When Au6In (space group P4/mmm) is calculated with r²SCAN, the mean Bader charge on gold atoms is -0.16 e and the mean Bader charge on indium atoms is 0.95 e. When CsHgBr2F (space group P2_1/m) is calculated with r²SCAN+rVV10, the mean Bader charge on cesium atoms is 0.88 e, the mean Bader charge on mercury atoms is 0.88 e, the mean Bader charge on bromine atoms is -0.51 e and the mean Bader charge on fluorine atoms is -0.74 e. When La2Pt4GaGe3 (space group P-4m2) is calculated with r²SCAN, the mean Bader charge on lanthanum atoms is 1.66 e, the mean Bader charge on platinum atoms is -1.15 e, the mean Bader charge on gallium atoms is 0.47 e and the mean Bader charge on germanium atoms is 0.26 e. We ran r²SCAN on ε-Bi2O3 (space group Pccn) and found that its mean Bader charge on bismuth atoms is 1.85 e and its mean Bader charge on oxygen atoms is -1.23 e. When amarantite Fe2O(SO4)2·7H2O is calculated with r²SCAN+U+rVV10, the mean Bader charge on iron atoms is 2.01 e, the mean Bader charge on hydrogen atoms is 0.65 e, the mean Bader charge on sulfur atoms is 4.09 e and the mean Bader charge on oxygen atoms is -1.33 e. When MnAlGe (space group Amm2) is calculated with r²SCAN, the mean Bader charge on manganese atoms is -0.47 e, the mean Bader charge on aluminum atoms is 1.28 e and the mean Bader charge on germanium atoms is -0.80 e. When CoRhTe4 (space group P2/m) is calculated with r²SCAN+rVV10, the mean Bader charge on cobalt atoms is 0.11 e, the mean Bader charge on rhodium atoms is -0.24 e and the mean Bader charge on tellurium atoms is 0.03 e. We ran r²SCAN on TiFe4Ga (space group F-43m) and found that its mean Bader charge on titanium atoms is 1.32 e, its mean Bader charge on iron atoms is -0.33 e and its mean Bader charge on gallium atoms is -0.01 e. When C12H12Cl2N2O3 (space group P-1) is calculated with r²SCAN+rVV10, the mean Bader charge on carbon atoms is 0.35 e, the mean Bader charge on hydrogen atoms is 0.11 e, the mean Bader charge on oxygen atoms is -1.18 e, the mean Bader charge on nitrogen atoms is -0.70 e and the mean Bader charge on chlorine atoms is -0.27 e. We ran r²SCAN on LaFeGa6 (space group P4/mmm) and found that its mean Bader charge on lanthanum atoms is 1.43 e, its mean Bader charge on iron atoms is -0.13 e and its mean Bader charge on gallium atoms is -0.22 e. When KMn4(PO4)3 (space group Pnma) is calculated with r²SCAN+U, the mean Bader charge on potassium atoms is 0.89 e, the mean Bader charge on manganese atoms is 1.59 e, the mean Bader charge on phosphorus atoms is 3.87 e and the mean Bader charge on oxygen atoms is -1.57 e. When CoAlIrO6 (space group P-31c) is calculated with r²SCAN+U, the mean Bader charge on cobalt atoms is 1.60 e, the mean Bader charge on aluminum atoms is 2.59 e, the mean Bader charge on iridium atoms is 2.31 e and the mean Bader charge on oxygen atoms is -1.08 e. When ZrRhAs (space group Pnma) is calculated with r²SCAN, the mean Bader charge on zirconium atoms is 1.62 e, the mean Bader charge on rhodium atoms is -0.70 e and the mean Bader charge on arsenic atoms is -0.93 e. When CaYIr4 (space group F-43m) is calculated with r²SCAN, the mean Bader charge on calcium atoms is 1.35 e, the mean Bader charge on yttrium atoms is 1.78 e and the mean Bader charge on iridium atoms is -0.78 e. We ran r²SCAN+rVV10 on Nb2Se3S (space group P-6m2) and found that its mean Bader charge on niobium atoms is 1.58 e, its mean Bader charge on selenium atoms is -0.75 e and its mean Bader charge on sulfur atoms is -0.90 e. We ran r²SCAN on Mg5Zr3 (space group P4/mmm) and found that its mean Bader charge on magnesium atoms is 0.16 e and its mean Bader charge on zirconium atoms is -0.27 e.